With HSE06 on r2SCAN geometries, we obtain for an O atom (bonded to 1 In, 1 Ga and 1 Zn; 3.34 Å from the defect) at an O vacancy (charge 0; the missing O was bonded to 2 In and 1 Ga; nearest metals Ga at 1.7 Å, In at 2.0 Å, In at 2.5 Å, Zn at 2.9 Å and In at 3.0 Å) in InGaZnO4 quenched into the amorphous state at 270 K ps⁻¹ (remark: such values missed their lab check; a learned potential made the glass) a quadrupole coupling C_Q of ¹⁷O of 4.40 MHz.